Computed values

[DD-RSH-CAM] Ra₂In₂O₅ (radium indium oxide) in Ima2, #46, indium interstitial (Inᵢ): transition level ε(3+/+) measured from the VBM = 2.39 eV, transition level ε(3+/+) measured down from the CBM = 0.45 eV
[r2SCAN with HSE06 band edges] Zn3InGaO6 in R3m, Si on Ga's site: transition level ε(+/0) measured from the VBM = 2.77 eV, transition level ε(+/0) measured down from the CBM = 0.03 eV
[HSE06] monoclinic HfO₂, hydrogen–nitrogen complex (Hᵢ–Nᵢ) (remark: H_i–N_i(-2) can rearrange into a lower defect; the host may rearrange around H_i–N_i(-2); the host may rearrange around H_i–N_i(-4); H_i–N_i(-4) may not be converged; H_i–N_i can rearrange into a lower defect): transition level ε(2−/4−) measured from the VBM = 5.14 eV, transition level ε(2−/4−) measured down from the CBM = 0.55 eV
[HSE06] NaBa3TaO6 in R-3c, K on Ba's site: transition level ε(+/−) measured from the VBM = 0.79 eV, transition level ε(+/−) measured down from the CBM = 4.13 eV